pristine C54 TiSi2(001), surface Ti atom (bonded to 8 Si, and to S of the adsorbate; level with the adsorbate-free surface's top heavy atom) beside intact adsorbed BuSH, coverage 0.64 per nm² by RPBE ΔSCF on r2SCAN+rVV10 geometries (remark: its lab check passed, but had no case like this; the thin slab distorts; the surface is metastable, as it has a lower form; its calibration, in a metal, may not carry over) -> Ti 2p3/2 binding energy (referenced to the Fermi level, calibrated to one measured line) 453.86 eV
one Ru atom on free-standing monolayer 1H-MoSe2 with a vacancy of one Mo and all its six Se neighbours, where it lands, in a periodic sheet of 74 atoms by HSE06+rVV10 on r2SCAN+rVV10 geometries -> energy of the highest occupied state referenced to the atom-side vacuum level -5.56 eV, E_LUMO − E_vac (atom side) -5.11 eV
a-InGaZnO4, O atom (bonded to 1 In, 1 Ga and 2 Zn; 2.94 Å from the defect) at an O vacancy (charge 0; the missing O was bonded to 1 In and 3 Zn; nearest metals Zn at 1.6 Å, Zn at 1.8 Å, In at 1.9 Å, Zn at 2.5 Å and Ga at 3.3 Å) by HSE06 on r2SCAN geometries (remark: such values missed their lab check; a learned potential made the glass) -> ¹⁷O quadrupolar coupling constant C_Q 3.32 MHz
bare Ru(0001) slab, Hf(NO3)4 adsorbed on a full inhibitor layer of butanethiol (bound by BuSH → C4H9S* + ½ H2; 5.7 per nm²), less one molecule per cell,, 1.57 nm² cell by rev-vdW-DF2//r2SCAN+rVV10 (remark: not checked against measurements; the adsorbed precursor is ionized, so this holds only at about one per cell) -> adsorption energy for molecular (undissociated) adsorption, negative if favourable -0.99 eV
an isolated pair of neutral F and Y atoms, lowest electronic state found, positive if the Y end is positive by scalar-relativistic r2SCAN -> μ(R = 0.15 Å) 2.91 D, μ(R = 0.2 Å) 0.42 D, μ(R = 0.25 Å) 0.17 D, μ(R = 0.3 Å) 2.35 D, μ(R = 0.35 Å) 2.76 D, μ(R = 0.4 Å) 3.04 D
α-cristobalite SiO2(101) with 4.9 single silanols per nm², reaction O-H* + Hf(MeCp)2Me(OMe) → O-Hf(MeCp)2Me* + MeOH (first ligand exchange), 1.63 nm² cell by transition-state theory on HSE06-D3(BJ)//r2SCAN+rVV10 (remark: r2SCAN+rVV10 missed its lab check on barriers) -> log10 of the surface reaction rate constant in s⁻¹, starting from the adsorbed state, at 100 °C 7.1, log10 of the surface reaction rate constant in s⁻¹, starting from the adsorbed state, at 200 °C 8.1, log10 of the surface reaction rate constant in s⁻¹, starting from the adsorbed state, at 300 °C 8.8, log10 of the surface reaction rate constant in s⁻¹, starting from the adsorbed state, at 400 °C 9.3
β-Si3N4 (P63/m), Bi on Si's site, net spin 1 μB at charge 0 and 0 μB at charge -1, in a metastable form at charge -1 by HSE06 (remark: one charge is never the lowest (negative U); other motions may carry the capture; such barriers missed their lab check, and real ones can be far lower) -> Marcus activation energy for electron capture by the defect in charge state 0 1.19 eV
gaseous MoCpH(CO)2⁺, doublet, cation of: dicarbonyl(cyclopentadienyl)hydridomolybdenum by ωB97X-D3(BJ) -> zero-point energy 2.986 eV